DFT results

1. Hg12Ga (#204): r²SCAN+rVV10 net moment 0.00 μB/atom